Computed values

Mn4Fe2AlPb (I4/mmm) | WC (remark: doubtful: it includes the strain energy of another functional's geometry) | energy relative to the composition-weighted average of Mn2FePb and Mn2FeAl in their P4/mmm forms: 62.69 meV per atom